DFT results

| Formula | System | Method | Remark | Relative weight of the specified vibration in the band [%] |
|---|---|---|---|---|
| a-SiO2 (4.1 OH/nm²) | band of the wag of CH2 bonded to two C (one mode per cell) at the reacting site after the step O-H* + Si(nPr)(OMe)3 → O-Si(nPr)(OMe)2* + MeOH, A_cell = 1.5 nm² | r2SCAN+rVV10 | one small patch, and a learned potential made the glass; the product may have lower forms | 63 |
| hydroxylated α-Al2O3(0001), with 15.3 bridging OH per nm² | band of the Al-O stretch of OH bonded to two Al (mixed with the motion of the slab's own bonds; one mode per cell) at the reacting site after the step O-H* + SiMe3Cl → O-SiMe3* + HCl, 1.4 nm² cell | r2SCAN+rVV10 | the product may have lower forms; less sure, as it couples to atoms that were held | 48 |
| β-Si3N4(0001) with 6.0 NH2 and 6.0 NH per nm² | band of the rock of NH2 bonded to Si (the highest in wavenumber of 3 such; one mode per cell) at the reacting site after the step N-H* + Hf(NEtMe)4 → N-Hf(NEtMe)3* + HNEtMe, 1.5 nm² cell | r2SCAN+rVV10 | the product may have lower forms | 52 |
| GaN(0001) with 0.75 ML NH2 and 0.25 ML NH3 on the top-layer Ga atoms | band of the torsion of NH2 bonded to Ga (the 3rd highest in wavenumber of 4 such; 3 modes per cell), A_cell = 1.0 nm² | r2SCAN+rVV10 | the slab has an unscreened polarization field | 70 |
| hydroxylated m-HfO2(-111) (2.3 terminal OH and 2.3 μ-OH per nm²) | band of the wag of CH2 bonded to C and S (mixed with the rock of CH3 bonded to C; one mode per cell) at the reacting site after the step OH* + EtSH → SEt* + H2O, A_cell = 1.3 nm² | r2SCAN+rVV10 | the product may have lower forms | 60 |
| silicon (001) (clean, 2x1 reconstruction) | band of the symmetric stretch of H bonded to two Si (one mode per cell) at the reacting site after the step Si2H6(g) → Si2H5* + H* (at the two atoms of one dimer (bare Si and bare Si)), A_cell = 2.4 nm² | r2SCAN+rVV10 | the product may have lower forms | 71 |
| bare Ru(0001) | band of the wag of NH2 bonded to N and Ru (one mode per cell) at the reacting site after the step N2H4 → NHNH2* + H* (N2H4 dissociates at a bond to H), 1.0 nm² cell | r2SCAN+rVV10 | the product may have lower forms | 74 |
| AlN(10-10) fully covered with Al–NH2 and N–H groups (one adsorbate per top-layer Al or N) | band of the rock of NH2 bonded to Al (6 modes per cell), A_cell = 0.9 nm² | r2SCAN+rVV10 | - | 66 |
| 2×1-reconstructed (100) face of germanium with each row consisting of identically oriented OH–Ge–Ge–H dimers | band of the bend of OH bonded to Ge (mixed with the rock of CH3 bonded to C; the higher in wavenumber of 2 such; one mode per cell) at the reacting site after the step O-H* + Hf(NEtMe)4 → O-Hf(NEtMe)3* + HNEtMe, A_cell = 1.3 nm² | r2SCAN+rVV10 | the product may have lower forms | 56 |
| clean AlAs(110) | band of the rock of CH3 bonded to C (mixed with the C-C stretch of CH3 bonded to C; the 3rd highest in wavenumber of 3 such; 3 modes per cell) at the reacting site after the step AsH2C(CH3)3(g) → AsHC(CH3)3* + H* (at two bonded surface atoms (bare Al and bare As)), 1.4 nm² cell | r2SCAN+rVV10 | the product may have lower forms | 74 |
| a-Ta2O5 (4.7 OH/nm²) | band of the bend of OH bonded to Ta (the 2nd highest in wavenumber of 3 such; 2 modes per cell), A_cell = 1.3 nm² | r2SCAN+rVV10 | one small patch, and a learned potential made the glass | 73 |
| hydroxylated tetragonal SrTiO3(001), SrO-ended, with 3.3 OH that bridge two Sr and 3.3 lattice OH per nm² | band of the bend of OH bonded to two Sr (mixed with the skeletal bend at OH bonded to two Sr and Ti; 5 modes per cell), A_cell = 1.2 nm² | r2SCAN+rVV10 | the real surface's full reconstruction is left out | 78 |
| ZB ZnS(110) at a coverage of 1 H2S per top-layer Zn (2/3 as H2S*, 1/3 as SH* + H*) | band of the torsion of SH bonded to Zn (mixed with the bend of SH bonded to three Zn; the higher in wavenumber of 2 such; one mode per cell), A_cell = 1.2 nm² | r2SCAN+rVV10 | - | 64 |